Simulation summary

V_O defect in amorphous In-W oxide, In/W = 5/1, Fermi energy at EC, chemical potential set by ½O2
functional: HISS
remark: a learned potential made the glass; not checked against measurements; single trapped electrons weren't searched, and may be lower in hybrids; at some sites another trap is over 1 eV lower
site-to-site standard deviation of the formation energy in charge state 0: 0.82 eV